Computed values

Ag2FeSnSe2S2 in Pc / r²SCAN (remark: not the ground state; doubtful: it includes the strain energy of another functional's geometry) / Ag2FeSnSe4–Ag2FeSnS4 mixing energy (Pmn21 endmembers as reference): 0.980 meV/atom
Ag2FeSnSeS3 in Pmn21, #31 / r²SCAN (remark: not the ground state; doubtful: it includes the strain energy of another functional's geometry) / Ag2FeSnSe4–Ag2FeSnS4 mixing energy (Pmn21 endmembers as reference): 4.033 meV/atom